r2SCAN meta-GGA gives RuMg3 (Pmmn) a states at the Fermi level per eV per atom of its element (Ru 4d) of 0.64.
r2SCAN meta-GGA gives Y2Ga (Pmmn) a mean Bader charge (Y) of 1.17 e and a mean Bader charge (Ga) of -2.34 e.
HSE06 hybrid DFT predicts that Ir3RhSr2Ge4 (P-4m2) has a theoretical band gap of 0.00 eV.
r2SCAN meta-GGA gives AlGa2Ir3 (P4/mmm) a states at the Fermi level of 0.24 per eV per atom.
r2SCAN meta-GGA predicts that Ga2Y (I4_1/amd) has a field gradient Vzz (Y) of -0.06 ×10²¹ V/m², a field gradient's asymmetry (Y) of 0.00, a field gradient Vzz (Ga) of 1.08 ×10²¹ V/m², a field gradient's asymmetry (Ga) of 0.10, a quadrupole coupling size (Ga) of 4.48 MHz and a highest NQR line (Ga) of 2.24 MHz.
r2SCAN meta-GGA predicts that Ag2BaF4 (I4_1/a) has an energy of formation of -2.41 eV/atom.
r2SCAN meta-GGA predicts that CuRh2Sc3 (P4/mmm) has a permittivity at 633 nm (ε1) of -5.7 and a permittivity at 633 nm (ε2) of 9.4.
r2SCAN meta-GGA gives Zr3Cu4P2 (P-62m) a permittivity at 633 nm (ε1) of 7.9 and a permittivity at 633 nm (ε2) of 20.
r2SCAN+rVV10 gives SnGa2BaS6 (C2/c) a quadrupole coupling size (Ga) of 6.38 MHz, a highest NQR line (Ga) of 3.57 MHz, a field gradient Vzz (Sn) of 5.48 ×10²¹ V/m² and a field gradient's asymmetry (Sn) of 0.69.
r2SCAN+rVV10 predicts that NaInSnBr4 (P21/m) has an energy above hull of 115 meV/atom, a cohesive energy of 2.86 eV/atom, a density of 4.20 g/cm³ and a formation energy with spin-orbit coupling of -0.967 eV/atom.
r2SCAN+rVV10 predicts that La3YSe6 (R-3) has an energy of formation of -2.25 eV/atom.
r2SCAN meta-GGA predicts that RhPt3Al4 (R3) has a mean interband ε2 from 800 to 2500 nm of 21.